Calculated properties

* Ge₅Si₂C (P3m1, trigonal), neutral Ge vacancy (site 3 of 5), periodic cell with 32 atoms: GFN1-xTB (tight binding) density of states within about 0.4 eV of the Fermi level 0.267 states/eV per atom
* TaWSe₄ (Pmmn, orthorhombic), atomically thin sheet, thickness 1 layer: PBE+D3(BJ) formation energy -0.5 eV per atom
* CdZn₂O₃ (R3, rhombohedral): mBJ electron effective mass 0.30 electron masses
* Th₂CoN₃ (Immm, orthorhombic), (1 0 0) surface plane, 7.0 Å thick: DFT (PBEsol) work function 3.3 eV